DFT results

Measurements on AlN (F-43m) find a band gap of 5.34 eV (zincblende). With PBE, we obtain for 3C-AlN a calculated bandgap energy of 3.32 eV.

With r2SCAN, we obtain for neutral Nb on the Al site (Nb_Al) in AlNbO4 (I-4m2, no. 119) (30-atom cell, from the pure elements) a formation energy E_f of 1.57 eV.

Calculations on a neutral O-site vacancy (V_O) in Na2SeO4 (Fddd, no. 70) (28-atom cell, from the pure elements) with PBE yield a formation energy E_f of 1.20 eV.

Calculations on the FeCoPt2(110) surface (Pmmm, no. 47) (4.4 Å film) with PBE yield an average nearest-neighbor distance ⟨dNN⟩ of 2.564 angstrom, a slab thickness between the outermost nuclei of 2.344 angstrom and a smallest interatomic separation of 2.525 angstrom.

Calculations on a neutral Zr-site vacancy (V_Zr) in ordered Hf0.5Zr0.5O2 (Pmn21, no. 31) (24-atom cell) with PBEsol yield a total spin magnetic moment of the cell of 3.938 μ_B and a max. atomic spin moment ms of 0.669 μ_B.

With PBEsol, we obtain for the Hf2TiMoC4(010) surface (C2/m, no. 12) (7.9 Å film) an average nearest-neighbor distance ⟨dNN⟩ of 2.096 angstrom, a slab thickness between the outermost nuclei of 6.337 angstrom and a smallest interatomic separation of 1.997 angstrom.

With r²SCAN+rVV10, we obtain for a neutral B vacancy in SrB6 (Pm-3m) (56-atom cell, B-rich) (remark: doubtful: it includes the strain energy of another functional's geometry) a formation energy E_f of 4.86 eV.

Calculations on an Au substitutional on Ag (Au_Ag) (site 2 of 2) in Ag3O4 (P21/c, no. 14) (16.7% Au) with SCAN yield an average DOS within approximately ±0.4 eV of the Fermi level of 0.388 states/eV per atom.

With rev-vdW-DF2, we obtain for a neutral W-on-Te antisite (site 2 of 3) in WMoSeTe3 (P3m1) (24-atom cell, from the pure elements) a formation energy E_f of 4.54 eV.

With rev-vdW-DF2, we obtain for a sheet of PbSnO2 (P4mm) (1 layer) (remark: doubtful) an ionization energy of 5.81 eV.

With PBE, we obtain for the (11-20) surface of InGa4Sb5 (R3m) (8.9 Å film) an electron affinity of 4.00 eV.

With HSE06@PBE, we obtain for the PbSnSSe(11-20) surface (R3m, no. 160) (8.5 Å film) an ionization energy of 4.88 eV.

In the lab, the (111) surface of Mo (Im-3m) shows a work function of 4.55 eV (bcc, single crystal, (111) face). Calculations on the bcc Mo(111) surface (7.2 Å film) with PBE yield a work function φ of 4.09 eV.

Calculations on the (010) surface of Pt2In3Al (Cmmm) (18.8 Å film) with PBEsol yield a specific surface energy of 1.26 J m⁻².

Calculations on the NiAs-type NiBi(11-20) surface (P63/mmc, no. 194) (6.2 Å film) with r2SCAN yield a work function φ of 4.41 eV.

With PBEsol, we obtain for the ZnWO4(001) surface (P2/c, no. 13) (12.3 Å film) a specific surface energy of 1.13 J m⁻².

With PBEsol, we obtain for the Bi3SbSe3Te3(010) surface (Cm, no. 8) (8.5 Å film) an electron affinity of 4.10 eV.

With HSE06, we obtain for PbSb2Te4 (R-3m, no. 166) a calculated Eg^dir of 0.580 eV.

With HSE06, we obtain for the (100) surface of TaNbP2 (Imm2) (6.6 Å film) a calculated bandgap energy of 0.00 eV.

Calculations on Pb substituting for Sb in a sheet of BiSbSe2Te (1 in 7) with r2SCAN yield a calculated largest eigenvalue gap in the neighborhood of the Fermi level of 1.045 eV and a calculated occupied-unoccupied gap of 0.000 eV.

With PBEsol, we obtain for a Si substitutional on Al (Si_Al) in 211 MAX phase V2AlC (1 in 8) a ΔE_sub of -0.25 eV.

With PBE0@PBE, we obtain for the In2GaAlAs3P(010) surface (Cm, no. 8) (6.2 Å film) a calculated Eg^dir of 1.914 eV.

Calculations on a neutral In vacancy in InGa2P3 (I-4m2) (30-atom cell, from the pure elements) with MACE-MPA-0 (machine-learned potential) yield a formation energy E_f of 2.22 eV.

With PBE, we obtain for CoWP (Pnma, no. 62) a formation energy from the elements of -0.44 eV per atom.

With PBEsol+D3, we obtain for a neutral As-site vacancy (V_As) (site 3 of 3) in AlBAs2 (I212121, no. 24) (32-atom cell, from the pure elements) (remark: doubtful: it includes the strain energy of another functional's geometry) a formation energy E_f of 3.10 eV.

Calculations on the (100) surface of AgInCuSn (Pmn21) (6.2 Å film) with LDA (remark: doubtful: it includes the strain energy of another functional's geometry) yield a specific surface energy of 0.87 J m⁻².

With EAM (force field), we obtain for AgCuAl (C2/m, no. 12) (remark: doubtful: it relaxed to a cell whose proportions differ from the given one's by over 8%) a cell volume per atom of 15.4 Å^3/atom.

Calculations on the (100) surface of CoPdGe2 (Pmn21) (8.5 Å film) with PBE yield a work function φ of 4.43 eV.

Calculations on the SnGeSSe(110) surface (Pmc21, no. 26) (14.6 Å film) with HSE06@PBE yield a calculated bandgap energy of 1.30 eV.

With SevenNet-l3i5 (machine-learned potential), we obtain for neutral Si on the Ge site (Si_Ge) (site 2 of 2) in ordered Si0.5Ge2.5N4 (I-4, no. 82) (28-atom cell, from the pure elements) a formation energy E_f of -2.41 eV.

With PBEsol, we obtain for a two-dimensional crystal of CoCrCl6 an electron affinity of 5.33 eV.

Calculations on WV2MoO10 (P-4, no. 81) with PBEsol yield a length of lattice vector a of 6.617 angstrom, a c-axis lattice parameter of 4.392 angstrom, a ρ_calc of 4.678 g/cc, an average nearest-neighbor distance ⟨dNN⟩ of 1.731 angstrom and an average distance between each V atom and its closest neighbour of 1.607 angstrom.